Q: What does r²SCAN give for Cl segregated at the Σ9 (221)[11̄0] symmetric tilt grain boundary in fcc Ir (substituting on the most compressed Ir site, one solute atom per 0.89 nm²) (remark: this method missed its lab check)?
A: The segregation energy from a substitutional site in bulk Ir (negative if bound) is -0.30 eV.